Within r2SCAN with half a core hole, an O atom (neighbours In at 2.16 Å (which has 6 O), In at 2.17 Å (6 O), In at 2.25 Å (5 O), In at 2.45 Å (6 O)) in amorphous 4:1:1 indium-gallium-zinc oxide (quenched sample no. 3, free of defects, convolved with a 1 eV broadening function, energies calibrated on the observed peak of ZnO) (remark: not checked against measurements; a learned potential made the glass) is found to have a peak cross-section of the O K-edge absorption (1st of 3 peaks) of 1.41 Mb, a peak cross-section of the O K-edge absorption (2nd of 3 peaks) of 0.98 Mb and a peak cross-section of the O K-edge absorption (3rd of 3 peaks) of 0.42 Mb. defect complex of an oxygen vacancy and an added nitrogen atom near the a-HfO₂/a-InGa₃Zn₂O₈ heterointerface (0.1 angstroms inside the HfO₂ (amorphous) from interface 2) was studied in HISS (remark: one site in one model; the defect moves or rebonds away from this site; a lower structure may be missing; includes a wider rearrangement of the stack; not checked against measurements), where its binding energy (positive if bound) relative to a free N atom (charge +2 before and after) equals 1.75 eV. gaseous WH6 (name: tungsten hexahydride) was studied in B2GP-PLYP-D3(BJ)//ωB97X-D3(BJ) (remark: not checked against measurements), where its vertical ionization energy equals 10.92 eV, its adiabatic ionization energy (the cation is rearranged) equals 8.66 eV, its vertical electron affinity equals 0.88 eV, its adiabatic electron affinity equals 1.41 eV and its anion vertical detachment energy equals 2.50 eV. fcc Ir(111) under a thin melt-quenched SiC layer (layer of 45 atoms per nm², mean of 2 samples, 102 Å² surface cell) was studied in PBEsol + Boltzmann transport (remark: the same calculation in r2SCAN missed its lab check; a learned potential made the layer), where its diffuseness 1 - p of electron scattering (share of drift momentum lost, 0 if specular) equals 0.759 and its added resistivity times thickness per surface of a thick film equals 4.46 μΩ cm nm. Within r2SCAN+rVV10, tricarbonyl(2,3-dimethylbutadiene)ruthenium adsorbed on Si(100)-(2×1), with one H on each dimer atom (1.18 nm² cell) is found to have a change in the cell's dipole moment on adsorption (positive if its positive end points outward) of 0.18 e Å, a zero-point correction to the adsorption energy of 0.01 eV and a harmonic entropy of adsorption (250 °C, 1 bar) of -190 J/(mol K). aqueous NCS⁻ (singlet; ligand, in any protonation state: thiocyanate) was studied in B3LYP-D4/C-PCM with 12 explicit outer waters, where its mean number of hydrogen bonds donated to the outer waters equals 0.0 and its mean number of hydrogen bonds accepted from the outer waters equals 4.7. Within r2SCAN+rVV10, the removal of one surface atom as ZnF2(g) on hydroxylated wurtzite ZnO(0001), with 5.6 bridging OH per nm², after adsorbing 3.7 HF per nm² (1.08 nm² cell) (remark: not checked against measurements; a rebuilt layer, which a real surface needn't reach; an upper bound; the polar slab has an unscreened field) is found to have a removal energy (at the easiest site found, with any ligands taken from the surface) of 4.67 eV. Within HSE06 on r2SCAN geometries, an O atom (bonded to 4 In; 3.27 Å from the defect) at an O vacancy (charge 0; the missing O was bonded to 2 In and 2 Zn; nearest metals In at 1.4 Å, Zn at 2.0 Å, Zn at 2.0 Å, Zn at 3.3 Å and Ga at 3.3 Å) in non-crystalline InGaZnO₄ formed by cooling at 270 kelvin per picosecond (remark: such values missed their lab check; a learned potential made the glass; the structure isn't a minimum in HSE06; includes a lasting rearrangement of the glass) is found to have a quadrupole coupling C_Q of ¹⁷O of 1.59 MHz. Within B3LYP-D4/C-PCM with no outer waters, aqueous [Zn(C3H4N2)(OH)(H2O)3]⁺ (trigonal bipyramidal, singlet, ligand bound by 1 ring N, protonated at ring N; ligand, in any protonation state: imidazole) is found to have a bond length from Zn to the ligand's ring N of 2.014 Å, a bond length from Zn to hydroxide of 1.913 Å, a shortest bond length from Zn to water of 2.114 Å and a longest bond length from Zn to water of 2.254 Å. The reaction Mo(NtBu)2(NMe2)2 → Mo(NtBu)(NMe2)2* + NtBu* (Mo(NtBu)2(NMe2)2 = bis(tert-butylimido)bis(dimethylamido)molybdenum) at a full inhibitor layer of 3-hexyne (bound by hexyne → C6H9* + ½ H2; 3.4 per nm²), less one molecule per cell, on clean (110) surface of tungsten (supercell area 1.48 nm², p_gas = 10 Pa) was studied in transition-state theory on optB88-vdW//r2SCAN+rVV10 (remark: not checked against measurements; from a constrained structure, not a true saddle; with estimated vibrations), where its log10 of the rate constant of the reaction from the adsorbed state in s⁻¹ (250 °C) equals -37.3. Si_Ru in the first atomic plane of stepped Ru(101̄5) was studied in rev-vdW-DF2, where its height of Si above the clean surface's top atoms equals -0.10 Å, its displacement of Si from the lattice site equals 0.10 Å, its distance from Si to the nearest Ru equals 2.48 Å, its Bader charge of Si equals 0.21 e and its largest displacement of a host atom equals 0.07 Å. Within PBEsol on r2SCAN+rVV10 geometries, a free-standing (110) film of 10 cation layers cut from rock salt (Fm-3m) GaN (bare) (remark: not checked against measurements) is found to have an energy of the crystal that it was cut from relative to the bulk wurtzite (P63mc) phase of 873.2 meV per cation. Within r2SCAN + SOC, Ru₆ScP₄ (space group #187) (geometry optimized at the r²SCAN level) is found to have a ballistic conductance per area (across the (0001) plane) of 0.597 ×10¹⁵ S/m², a ballistic conductance per area (across the (10-10) plane) of 0.230 ×10¹⁵ S/m², a ballistic conductance per area (across the (11-20) plane) of 0.230 ×10¹⁵ S/m² and a ballistic conductance per area (across the (10-11) plane) of 0.518 ×10¹⁵ S/m². Within HSE06 on r2SCAN+rVV10 geometries, AlN with 50% cation-site Sc doping in the layered-hexagonal (h-BN-type) phase, layers held planar (pinned to the wurtzite polymorph's (0001) surface mesh, biaxial in-plane strain of -1%, cation disorder from a single Al₂₄Sc₂₄N₄₈ SQS) (remark: this method missed its lab check) is found to have a calculated band gap (counting any defect levels) of 2.00 eV. Within r2SCAN+rVV10//rev-vdW-DF2, the dissociation of adsorbed MoO₂(NH₃)Cl₂ into adsorbed MoO₂(NH₂)Cl₂ and H on Mo/N-terminated β-Mo₂N(001) (remark: the same calculation in rev-vdW-DF2 missed its lab check; only an estimate, as no saddle converged) is found to have an activation barrier from the adsorbed reactant of 2.19 eV. one extra Li atom in phosphosilicate glass whose P:Si atomic ratio is 1:8 (ε_F = E_g/2, referenced to the VBM) was studied in DD-PBE0 on r2SCAN geometries (remark: not checked against measurements; the glass is a bond-switching model), where its most stable charge state equals 1 e. the gas-phase reaction Rh(MeCp)(chd) + NH3 → Rh(NH2)(chd) + MeCpH (chd: 1,3-cyclohexadiene) was studied in ωB97M(2)//PBE0-D3(BJ) (remark: not checked against measurements), where its reaction enthalpy at 298 K equals 225.7 kJ/mol. Within LAK + Landauer transport, the Σ43 (335)[1-10] symmetric tilt grain boundary in fcc Rh (remark: the same calculation in r2SCAN missed its lab check; a lower structure may exist) is found to have a specific resistance of 0.396 fΩ m², a mean electron reflection probability of 47.6 % and a Landauer conductance per area of 1.202 ×10¹⁵ S/m². Within ωB97X-D3(BJ), gaseous OsF2⁺ (sextet, cation of: osmium difluoride) is found to have a Hirshfeld charge on the Os atom of 1.26 e, a Hirshfeld charge on each F atom of -0.13 e, a Hirshfeld spin population on the Os atom of 4.40 and a Hirshfeld spin population on each F atom of 0.30. a (111) SrTiO₃/CaHfO₃ perovskite SL (2 and 2 cation planes in turn, stress-free, space group R3, pseudocubic axes a ≤ b ≤ c) was studied in LDA (remark: the same calculation in r2SCAN+rVV10 missed its lab check; the cell is polar, so this may be a frozen ferroelectric's response; omits the quantum motion that keeps real SrTiO3 non-polar), where its soft-mode frequency along a equals 202 cm-1, its soft-mode frequency along b equals 201 cm-1, its soft-mode frequency along c equals 218 cm-1, its soft-mode share of the ionic permittivity along a equals 0.15, its soft-mode share of the ionic permittivity along b equals 0.11 and its soft-mode share of the ionic permittivity along c equals 0.12. Substitutional Sn (Sn(Ta)) in Ta (tantalum) (space group #229) was studied in RPBE + defect scattering theory, where its residual resistivity in the dilute limit equals 6.72 μΩ cm per at.%. Within r2SCAN+rVV10, polar orthorhombic (Pca21) HfO2 with Y on 3.12% of the cation sites and Ta on 3.12% of the cation sites (stress-free, one quasi-random Hf30YTaO64 cell, uniform polarization reversal through the tetragonal structure) is found to have a volume per cation site (at the transition state) of 33.31 Å³ and a calculated band gap (at the transition state) of 4.53 eV. Within ωB97M-V//ωB97X-D3(BJ), an intermediate in the gas-phase ligand-exchange reaction HfF₄ + SiH₂Cl₂ → HfHF₃ + SiHCl₂F (singlet, both breaking and forming bonds present) (remark: not checked against measurements) is found to have an enthalpy at 298 K relative to the separated reactants of 61.4 kJ/mol. Within transition-state theory on r2SCAN+rVV10, the reaction [C6H4N3]* + Hf(NMe2)4 → NMe2* + [C6H4N3]Hf(NMe2)3 (Hf(NMe2)4 = tetrakis(dimethylamido)hafnium) at a full inhibitor layer of benzotriazole (bound by benzotriazole + NH2* → C6H4N3* + NH3; 3.4 per nm²), less one molecule per cell, on NH₂/NH-terminated amorphous Si₃N₄ (4.3 NH₂/nm², 4.3 NH/nm²) (supercell area 1.16 nm², p_gas = 10 Pa) (remark: not checked against measurements; from a constrained structure, not a true saddle; its edge-sharing tetrahedra may be unusually reactive; one patch of a glass that a learned potential made; the slab has a lower form; the top may be a constrained point on the way into the layer; with estimated vibrations) is found to have a log10 of the net rate per site in s⁻¹, ignoring competing reactions (150 °C) of -16.4, a log10 of the net rate per site in s⁻¹, ignoring competing reactions (250 °C) of -14.6 and a log10 of the net rate per site in s⁻¹, ignoring competing reactions (350 °C) of -13.3.